Calculated properties

With LAK on r2SCAN geometries, we obtain for an O atom (bonded to 2 In and 1 Ga; 1.96 Å from the defect) at interstitial H (charge -1; as a hydroxyl; nearest metals Zn at 2.6 Å, In at 2.8 Å, Ga at 2.9 Å, Ga at 2.9 Å and In at 3.1 Å) in InGaZnO$_4$ in a low-density amorphous state at 5.53 g/cm³ (remark: such values missed their lab check; a learned potential made the glass; it may ionize in a larger cell; metals trap two of the electrons, and in HSE06 such forms are almost never as stable as charge +1) a ¹⁷O quadrupolar coupling constant C_Q of 4.00 MHz.